DFT results

gas-phase abstraction Ni(N,N,N',N'-tetramethylethylenediamine)Cl2 + NH2 → Ni(CH3N(CH2)CH2CH2N(CH3)CH3)Cl2 + NH3, tmeda: tetramethylethylenediamine; ωB97M-V//ωB97X-D3(BJ) (ωB97X-V for some structures) (remark: this method missed its lab check on activation energies; spin-contaminated); activation enthalpy at 298 K relative to the separated reactants on the doublet surface 47.9 kJ/mol
Sc,W-codoped polar orthorhombic HfO2 (Pca2₁) with 12.5% Sc and 6.25% W on the cation sites, stress-free, one quasi-random Hf26Sc4W2O64 cell; HSE06 on r2SCAN+rVV10 geometries (remark: not checked against measurements); computed band gap (counting any defect levels) 3.7 eV
the gas-phase protolysis SiH2IN(CH3)2 + HI → SiHI2N(CH3)2 + H2; transition-state theory with Eckart tunneling on PW6B95-D3(BJ)//ωB97X-D3(BJ) (remark: the same calculation in ωB97M-V missed its lab check on rates); log10 rate constant (cm3 molecule-1 s-1, 100 °C, high-P limit) -30.2; log10 rate constant (cm3 molecule-1 s-1, 200 °C, high-P limit) -26.5; log10 rate constant (cm3 molecule-1 s-1, 300 °C, high-P limit) -24.1; log10 rate constant (cm3 molecule-1 s-1, 400 °C, high-P limit) -22.4
wurtzite gallium nitride, defect pair of a nitrogen-site vacancy and scandium replacing gallium (V_N–Sc_Ga), charge -1, spin 1, about Cs symmetry, nucleus: Ga with 4 N at 1.94 to 1.95 Å, 5.08 Å from the atom with the most spin; HSE06 hybrid DFT (remark: the ground state is unsure; the isotropic part lacks core polarization); smallest-magnitude principal value of the ⁶⁹Ga hyperfine tensor 36.2 MHz; middle principal value of A(⁶⁹Ga) by magnitude 36.3 MHz; ⁶⁹Ga principal hyperfine coupling constant (largest in magnitude) 43.6 MHz
zirconium carbide (ZrC) (space group No. 225), rhenium replacing zirconium (Re_Zr), rich limits set by the pure elements or spontaneous vacancies, ignoring other compounds; PBEsol on r2SCAN geometries (remark: not checked against measurements); dissolution energy of Re from bulk Re (Zr-rich) 2.04 eV; dissolution energy of Re from bulk Re (C-rich) 1.07 eV
ferroelectric orthorhombic hafnium oxide, defect pair of yttrium replacing hafnium and fluorine replacing oxygen (Y_Hf–F_O), charge +1, spin 1/2, on the O site with 3 Hf at a mean 2.10 Å, about C1 symmetry, nucleus: O with 3 Hf at 2.04 to 2.28 Å, 2.39 Å from the atom with the most spin; HSE06 hybrid DFT (remark: the electron may be partly the host's own); local p-channel spin population (PAW-sphere projection) 0.217 electrons
polar orthorhombic (Pca21) ZrO2 with Sr on 6.25% of the cation sites and compensating vacancies on 3.12% of the O sites, clamped to the polar phase's (111) plane at 0% biaxial strain, in its own lowest orientation, one quasi-random Zr30Sr2O62 cell; HSE06 on r2SCAN+rVV10 geometries (remark: not checked against measurements); film energy relative to the polar orthorhombic phase (Pca2_1) film 0.0 meV per formula unit
hexagonal 2H-WS2 (P63/mmc) with S sites 2.08% occupied by Si (7.7×10²⁰ dopants/cm³), bulk layered crystal, periodic array of neutral dopants, at the undoped r2SCAN+rVV10 lattice, no spin-orbit coupling; TASK on r2SCAN+rVV10 geometries (remark: not checked against measurements); CBM energy of the doped crystal relative to the pristine CBM, after alignment at the host cores 0.009 eV; Bloch character retained by the conduction band edge 94 %; Si share of the CB edge 0.2 %
carbon (C) (space group No. 227), defect pair of interstitial carbon and a substitutional silicon impurity (C_i–Si_C), in its lowest form at each charge; HSE06 hybrid DFT; ε(0/-2) − E_VBM at ΔV/V = -1.5% (hydrostatic) 3.841 eV; ε(0/-2) − E_VBM at ΔV/V = +1.5% (hydrostatic) 3.839 eV; defect level (0/-2) above E_v with -2% biaxial strain in the (001) plane, in the energetically preferred orientation 3.577 eV; defect level (0/-2) above E_v with +2% biaxial strain in the (001) plane, in the energetically preferred orientation 3.554 eV; (0/-2) charge transition level above the VBM at -1% strain under uniaxial stress along [110], most favorable defect orientation 3.747 eV; (0/-2) charge transition level above the VBM at +1% strain under uniaxial stress along [110], most favorable defect orientation 3.748 eV
zinc blende gallium arsenide (space group No. 216), tantalum replacing gallium (Ta_Ga), net spin 1 μB at charge +1 and 2 μB at charge 0; HISS (remark: such values missed their lab check); energy released on relaxing charge state +1 from the equilibrium geometry of charge state 0 to its own 0.11 eV; S (q = +1, from the q = 0 geometry) 4.9; energy of the effective phonon mode at charge +1, 1D configuration coordinate for the +1/0 transition 21 meV; energy released on relaxing charge state 0 from the equilibrium geometry of charge state +1 to its own 0.11 eV; S (q = 0, from the q = +1 geometry) 4.8; energy of the effective phonon mode at charge 0, 1D configuration coordinate for the +1/0 transition 21 meV
nitrogen substituting for oxygen together with added hydrogen near the amorphous SiO2/amorphous InGaZnO4 interface, 1.3 Å into the amorphous InGaZnO4 from interface 1; HSE06 hybrid DFT (remark: one site in one model; the passivant doesn't stay bonded at the defect; its depth differs with its charge; not checked against measurements); energy gain on capture of a free H atom (positive if bound) without change of the charge state +1 4.91 eV
amorphous SiO2 with a surface OH density of 4.1 nm⁻², band of the bend of OH bonded to Si (mixed with the Si-O stretch of OH bonded to Si; one mode per cell) at the reacting site before the step O-H* + O-Hf(NEtMe)3* → (O)2Hf(NEtMe)2* + HNEtMe (earlier: Hf(NEtMe)4 binds at O-H and loses NEtMe as HNEtMe), 1.5 nm² cell; DFT (PBEsol) (remark: not checked against measurements; one small patch, and a learned potential made the glass); IR intensity per cell with the field normal to the surface 1.6 km/mol